Simulation summary

DFT-PBEsol run on zincblende GeSi, Hᵢ center, ordered model, q = -1 (remark: from a small supercell, whose images affect the defect strongly) finished: on-site force constant of H along the softest direction = 1.9 eV/Å², on-site force constant of H along the intermediate principal axis = 1.9 eV/Å², on-site force constant of H along the stiffest direction = 5.9 eV/Å²
DFT-PBEsol run on cubic boron arsenide, H(As) center, charge state 0, optimized geometry with off-center H (remark: from a small supercell, whose images affect the defect strongly) finished: on-site force constant of H along the softest direction = 2.4 eV/Å², on-site force constant of H along the intermediate principal axis = 2.4 eV/Å², on-site force constant of H along the stiffest direction = 22.9 eV/Å²
DFT (r2SCAN) run on cubic diamond (carbon), H(C) center, charge state -1, 2 unpaired electrons, off-center H finished: on-site force constant of H along the softest direction = 6.2 eV/Å², on-site force constant of H along the intermediate principal axis = 6.2 eV/Å², on-site force constant of H along the stiffest direction = 33.3 eV/Å²
hybrid DFT (HSE06) run on wurtzite zinc oxide (space group P6₃mc), H(O) center, in the q = +1 charge state (remark: rough, as an atom is too loosely held to be harmonic) finished: on-site force constant of H along the softest direction = 1.8 eV/Å², on-site force constant of H along the intermediate principal axis = 2.5 eV/Å², on-site force constant of H along the stiffest direction = 2.5 eV/Å²
DFT-PBEsol run on monoclinic hafnium oxide (space group P2₁/c), H(O) center, H relaxed away from the three-coordinate oxygen site, -1 charge state (remark: rough, as an atom is too loosely held to be harmonic) finished: on-site force constant of H along the softest direction = 1.5 eV/Å², on-site force constant of H along the intermediate principal axis = 4.6 eV/Å², on-site force constant of H along the stiffest direction = 7.4 eV/Å²
DFT-PBEsol run on wurtzite aluminum nitride, Hᵢ center, in the q = -1 charge state finished: on-site force constant of H along the softest direction = 6.2 eV/Å², on-site force constant of H along the intermediate principal axis = 9.6 eV/Å², on-site force constant of H along the stiffest direction = 9.6 eV/Å²
DFT (r2SCAN) run on cassiterite (tin dioxide), Hᵢ center, in the q = +1 charge state finished: on-site force constant of H along the softest direction = 2.5 eV/Å², on-site force constant of H along the intermediate principal axis = 4.9 eV/Å², on-site force constant of H along the stiffest direction = 39.3 eV/Å²
hybrid DFT (HSE06) run on ZnInGaO₄ (indium gallium zinc oxide) (space group R3m), Hᵢ center, ordered model, q = +1 (remark: its small supercell probably lowers the symmetry; rough, as an atom is too loosely held to be harmonic) finished: on-site force constant of H along the softest direction = 1.8 eV/Å², on-site force constant of H along the intermediate principal axis = 1.8 eV/Å², on-site force constant of H along the stiffest direction = 50.4 eV/Å²
hybrid DFT (HSE06) run on BN (boron nitride) (space group F4̄3m), Hᵢ center, in the q = -1 charge state finished: on-site force constant of H along the softest direction = 13.7 eV/Å², on-site force constant of H along the intermediate principal axis = 13.7 eV/Å², on-site force constant of H along the stiffest direction = 25.7 eV/Å²
DFT-PBEsol run on baddeleyite (zirconia), Hᵢ center, in the q = +1 charge state finished: on-site force constant of H along the softest direction = 2.0 eV/Å², on-site force constant of H along the intermediate principal axis = 2.7 eV/Å², on-site force constant of H along the stiffest direction = 37.6 eV/Å²
DFT (r2SCAN) run on alpha-gallium oxide (space group R3̄c), H(O) center, in the q = +1 charge state finished: on-site force constant of H along the softest direction = 2.6 eV/Å², on-site force constant of H along the intermediate principal axis = 3.5 eV/Å², on-site force constant of H along the stiffest direction = 5.1 eV/Å²
DFT-PBEsol run on zincblende aluminum phosphide (space group F4̄3m), Hᵢ center, in the q = +1 charge state (remark: rough, as an atom is too loosely held to be harmonic; rough, as it relaxed to another structure than r2SCAN's; that move may be an artifact of one k-point) finished: on-site force constant of H along the softest direction = 0.4 eV/Å², on-site force constant of H along the intermediate principal axis = 1.1 eV/Å², on-site force constant of H along the stiffest direction = 17.7 eV/Å²
DFT-PBEsol run on wurtzite InN (space group P63mc), interstitial H, charge +1 (remark: from a small supercell, whose images affect the defect strongly; the host's gap nearly or wholly closes in this functional; rough, as an atom is too loosely held to be harmonic) finished: on-site force constant of H along the softest direction = 2.4 eV/Å², on-site force constant of H along the intermediate principal axis = 2.5 eV/Å², on-site force constant of H along the stiffest direction = 33.0 eV/Å²
DFT-PBEsol run on zincblende indium phosphide, H(P) center, neutral charge state, relaxed off-site H, interstitial-vacancy-like configuration finished: on-site force constant of H along the softest direction = 1.1 eV/Å², on-site force constant of H along the intermediate principal axis = 1.4 eV/Å², on-site force constant of H along the stiffest direction = 3.9 eV/Å²
hybrid DFT (HSE06) run on zincblende gallium arsenide, H(As) center, q = +2, H displaced from the lattice site after relaxation (remark: rough, as an atom is too loosely held to be harmonic) finished: on-site force constant of H along the softest direction = 1.0 eV/Å², on-site force constant of H along the intermediate principal axis = 1.0 eV/Å², on-site force constant of H along the stiffest direction = 10.1 eV/Å²
DFT-PBEsol run on zincblende gallium antimonide (space group F4̄3m), H(Sb) center, q = -2, off-site relaxation to a geometry resembling H_i + neighboring vacancy (remark: from a small supercell, whose images affect the defect strongly; the host's gap nearly or wholly closes in this functional; rough, as an atom is too loosely held to be harmonic) finished: on-site force constant of H along the softest direction = 0.7 eV/Å², on-site force constant of H along the intermediate principal axis = 1.5 eV/Å², on-site force constant of H along the stiffest direction = 9.5 eV/Å²